With DFT (PBEsol), we obtain for orthorhombic TaPt2 (Immm, no. 71) (pressurized to 3 GPa) a computed band gap of 0.00 eV.